- V_O near the interface of orthorhombic HfO<sub>2</sub> with its (100) face on amorphous SiO<sub>2</sub>, 0.6 Å into the amorphous SiO2 from interface 1, at a site bonded to 1 Hf + 1 Si: HSE (remark: one site in one model; a metastable level; the carrier is trapped on other atoms nearby; not converged with the cell's size; this method missed its lab check; includes rebonding) vertical -1 → -2 transition level above the valence band maximum of orthorhombic HfO<sub>2</sub> 6.14 eV, E(q = -2, geometry of q = -1) − E(q = -2, relaxed geometry) 0.98 eV, vertical -2 → -1 transition level above the valence band maximum of orthorhombic HfO<sub>2</sub> 2.82 eV, E(q = -1, geometry of q = -2) − E(q = -1, relaxed geometry) 2.34 eV, 1D configuration coordinate offset ΔQ, charge states -1/-2 13.2 amu^½ Å